Simulation summary

Fr₂NaCeBr₆ in Fm3̄m, no. 225 / r2SCAN+U / frequency of the uppermost Br NQR line 22.2 MHz
Ra₂ZnTeO₆ in Fm3̄m, no. 225 / r2SCAN meta-GGA / frequency of the uppermost O NQR line 2.60 MHz
Ba₂MgNiIn₆ in R3̄m, no. 166 / r2SCAN meta-GGA / frequency of the uppermost In NQR line 33.8 MHz
ZrCuGaGe in P4/nmm, no. 129 / r2SCAN meta-GGA / frequency of the uppermost Ge NQR line 10.1 MHz
YMgGa in P6₃/mmc, no. 194 / r2SCAN meta-GGA / frequency of the uppermost Ga NQR line 6.75 MHz
Ba₂RhAuZn₆ in Fm3̄m, no. 225 / r2SCAN meta-GGA / frequency of the uppermost Zn NQR line 11.7 MHz
Sr₂HfRuO₆ in Fm3̄m, no. 225 / r2SCAN meta-GGA / frequency of the uppermost O NQR line 0.853 MHz
Bi₂Cu₂ScO₄S₂ in I4/mmm, no. 139 / r2SCAN+rVV10 / frequency of the uppermost O NQR line 0.802 MHz / electric field gradient (EFG) V_zz at sulfur nuclei -3.25 ×10²¹ V/m² / S quadrupolar asymmetry parameter η_Q 0.00 / modulus of the sulfur nuclear quadrupole coupling e²Qq/h 5.46 MHz / frequency of the uppermost S NQR line 2.73 MHz
Nb₄SnB₂As in P6̄m2, no. 187 / r2SCAN meta-GGA / frequency of the uppermost As NQR line 17.1 MHz
K₂LiGdCl₆ in Fm3̄m, no. 225 / r2SCAN+rVV10 / frequency of the uppermost Cl NQR line 2.61 MHz
double perovskite Ba₂NiOsO₆ / r2SCAN+U / frequency of the uppermost O NQR line 1.39 MHz
Ra₂PtCmO₆ in Fm3̄m, no. 225 / r2SCAN meta-GGA / frequency of the uppermost O NQR line 1.98 MHz
Ba₂ScSbO₆ in Fm3̄m, no. 225 / r2SCAN meta-GGA / frequency of the uppermost O NQR line 1.48 MHz
BaRh₄Sb₁₂ in Im3̄, no. 204 / r2SCAN+rVV10 / frequency of the uppermost Sb NQR line 49.9 MHz
LaMnCuGe2 in I-4m2 / r2SCAN meta-GGA / frequency of the uppermost Ge NQR line 7.21 MHz
Ba₂NiTaO₆ in Fm3̄m, no. 225 / r2SCAN+U / frequency of the uppermost O NQR line 1.42 MHz
cubic Cs₂CuSbCl₆ / r2SCAN+rVV10 / frequency of the uppermost Cl NQR line 14.0 MHz
Ti₂FeGa in P4/mmm, no. 123 / r2SCAN meta-GGA / frequency of the uppermost Ga NQR line 6.84 MHz
SrCr₃Ti₄O₁₂ in Im3̄, no. 204 / r2SCAN+U / frequency of the uppermost O NQR line 0.401 MHz
V₄Si₂CN in P3̄m1, no. 164 / r2SCAN meta-GGA / frequency of the uppermost N NQR line 0.033 MHz
Sr₂CrSbO₆ in Fm3̄m, no. 225 / r2SCAN+U / frequency of the uppermost O NQR line 1.84 MHz
SrY₁₂Ni₆ in Im3̄, no. 204 / r2SCAN meta-GGA / frequency of the uppermost Ni NQR line 14.9 MHz
Fr₂LiYbI₆ in Fm3̄m, no. 225 / r2SCAN+rVV10 / frequency of the uppermost I NQR line 76.9 MHz
SrRhZn2Ga in P4/mmm / r2SCAN meta-GGA / frequency of the uppermost Zn NQR line 12.1 MHz / electric field gradient (EFG) V_zz at gallium nuclei -19.7 ×10²¹ V/m² / Ga quadrupolar asymmetry parameter η_Q 0.00 / modulus of the gallium nuclear quadrupole coupling e²Qq/h 81.3 MHz / frequency of the uppermost Ga NQR line 40.6 MHz